Calculated properties

Compound & Space group & Theory & Single-crystal elastic constant C11 [GPa] & Single-crystal elastic constant C12 [GPa] & Single-crystal elastic constant C13 [GPa] & Single-crystal elastic constant C22 [GPa] & Single-crystal elastic constant C23 [GPa] & Single-crystal elastic constant C33 [GPa] \\
\hline
Pd$_{8}$SnP$_{2}$ & #12 & r²SCAN & 244 & 121 & 135 & 259 & 139 & 221 \\